Simulation summary

According to MACE-MPA-0 (machine-learned potential), MgNaO2Rb (No. 15) has a G_H of 21.56 GPa, an E_Hill of 56.54 GPa, a Poisson's ratio (Hill) of 0.311, a longitudinal sound speed in the polycrystalline material of 4.872 km/s, a transverse sound velocity v_t of the polycrystalline aggregate of 2.551 km/s and a Θ_D (elastic) of 333.6 K.

At the hybrid DFT (HSE06) level, BaO6SrTeZn (No. 216) shows a computed electronic band gap of 3.0 eV.

According to DFT (LDA), AlAsIn2Sb4 (No. 6) has a lowest q = 0 optical phonon frequency ν_opt (minus sign if imaginary) of 28.69 1/cm.

At the hybrid DFT (HSE06) level, Ga2InSb3 (No. 36) shows a computed direct band gap of 0.486 eV.